| compound | space group | functional | formation energy [eV per atom] |
|---|---|---|---|
| LiYFeH6 | F-43m | PBE | -0.50 |
| MgTi10H8 | I4/mmm | PBE | -0.27 |